When VB4 (Pnnm, No. 58) is calculated with DFT (r2SCAN), the modulus of rigidity (G) is 244.3 GPa and the Young's modulus is 542 GPa.
When YThFe4B4 (P4/mmm, No. 123) is calculated with DFT (r2SCAN), the modulus of rigidity (G) is 84 GPa and the Young's modulus is 213 GPa.